{"formula": "AgLaOS", "sg": "P4/nmm", "xc": "r²SCAN", "electron effective mass in the ab plane [m_e]": 0.38, "electron effective mass along c [m_e]": 0.49}
{"formula": "Te₂Se", "sg": "R3m", "xc": "r2SCAN+rVV10", "electron effective mass in the ab plane [m_e]": 0.13, "electron effective mass along c [m_e]": 0.25}
{"formula": "Dy₂TbNa₃O₆", "sg": "C2/m", "xc": "r²SCAN", "electron effective mass along b [m_e]": 0.42, "electron effective mass along the a axis [m_e]": 0.42, "effective electron mass along c* [m_e]": 0.47}
{"formula": "Pm4SmN5", "sg": "I4", "xc": "r²SCAN", "electron effective mass in the ab plane [m_e]": 0.091, "electron effective mass along c [m_e]": 1.3}
{"formula": "Cr₃O₈", "sg": "C2/m", "xc": "r2SCAN+U+rVV10", "electron effective mass along b [m_e]": 3.0, "effective electron mass at 9° to the ab-plane normal [m_e]": 8.5, "me* at 9° from a [m_e]": 33}
{"formula": "Ti₂FeO₅", "sg": "Cmcm", "xc": "r2SCAN+U", "electron effective mass along the a axis [m_e]": 1.3, "electron effective mass along c [m_e]": 3.9}
{"formula": "PbNa₃Cs₃Br₈", "sg": "R3̄m", "xc": "r2SCAN+rVV10", "electron effective mass in the ab plane [m_e]": 0.59, "electron effective mass along c [m_e]": 2.5}
{"formula": "W₂CrAlO₈", "sg": "P2/c", "xc": "r2SCAN+U", "electron effective mass at 7° from the c axis [m_e]": 1.5, "electron effective mass along b [m_e]": 4.7, "effective mass of electrons at an angle of 7° to the normal of the (100) plane [m_e]": 15}
{"formula": "PaIBr", "sg": "C2/m", "xc": "r2SCAN+rVV10", "electron effective mass along b [m_e]": 3.3, "effective electron mass at 9° to the ab-plane normal [m_e]": 7.3, "me* at 9° from a [m_e]": 41}
{"formula": "C₉H₁₇NO₂", "sg": "P1̄", "xc": "r2SCAN+rVV10", "me* at 11° from a [m_e]": 2.4, "effective electron mass along a direction 8° from [010] [m_e]": 3.4, "effective electron mass at 6° to the ab-plane normal [m_e]": 13}
{"formula": "SrCaMgSbAs", "sg": "Cmc21", "xc": "r2SCAN+rVV10", "electron effective mass along the a axis [m_e]": 0.17, "electron effective mass along c [m_e]": 0.87, "electron effective mass along b [m_e]": 0.89}
{"formula": "C₅H₁₂ClN₃O₂", "sg": "P2₁", "xc": "r2SCAN+rVV10", "me* at 2° from a [m_e]": 3.5, "electron effective mass along b [m_e]": 11, "effective electron mass at 2° to the ab-plane normal [m_e]": 41}